Q: What does DFT-r2SCAN give for KAuCl2 (I4/mcm)?
A: The magnetic moment is 0.00 Bohr magnetons per atom.

Q: What does r2SCAN+rVV10 give for RbTaCl6 (F-43m)?
A: The cell volume per atom is 30.1 Å³ per atom.

Task: estimate the RPBE against the same mixture result for Ti2O3F2 (Cmmm) (compare: mixture).
Answer: ΔE_RPBE vs. competing-phase mixture 4 meV per atom

Q: What does r2SCAN+U give for CeCr3Re4O12 (Im-3)?
A: The rigidity modulus is 75.1 GPa and the elastic modulus is 204 GPa.

Q: What does r2SCAN+rVV10 give for LiMo2S4F (R-3m)?
A: The heat of formation is -1.51 eV per atom.

Task: estimate the DFT-r2SCAN result for CeMnSbO (P4/nmm).
Answer: magnetic moment 0.00 Bohr magnetons per atom

Q: What does r2SCAN+D4 give for H2SeO4 (P212121)?
A: The heat of formation is -0.77 eV per atom.
In experiments on H2SeO4 (P212121), the formation enthalpy is -538.1 kJ/mol, or -0.7967 eV/atom (orthorhombic, 298.15 K).

Task: estimate the r2SCAN+rVV10 result for LaGdI6 (R-3).
Answer: magnetic moment 0.88 Bohr magnetons per atom

Task: estimate the DFT-PBE result for Sc2HfCo (Cmcm).
Answer: magnetic moment 0.00 Bohr magnetons per atom

Q: What does DFT-r2SCAN give for Ra2SrSi2O7 (P-421m)?
A: The density ρ is 5.43 g/cm^3 and the cohesive energy per atom is 6.00 eV per atom.

Q: What does r2SCAN+U give for Fe3VO6 (P-1)?
A: The density ρ is 4.69 g/cm^3.

Q: What does DFT-PBE give for CuCr2O7 (C2/c)?
A: The cell volume per atom is 16.5 Å³ per atom.